{"formula": "Pd3AuAl4", "sg": "R3", "xc": "r2SCAN meta-GGA", "quadrupole coupling size (Au) [MHz]": 27.9, "highest NQR line (Au) [MHz]": 14.0}
{"formula": "Hf3NiIr2Zn2Al", "sg": "#38", "xc": "r2SCAN meta-GGA", "quadrupole coupling size (Ir) [MHz]": 623, "highest NQR line (Ir) [MHz]": 312}
{"formula": "SrIrGa2", "sg": "#63", "xc": "r2SCAN meta-GGA", "quadrupole coupling size (Ir) [MHz]": 336, "highest NQR line (Ir) [MHz]": 168}
{"formula": "ZrIrSi", "sg": "#189", "xc": "r2SCAN meta-GGA", "quadrupole coupling size (Ir) [MHz]": 105, "highest NQR line (Ir) [MHz]": 53.3}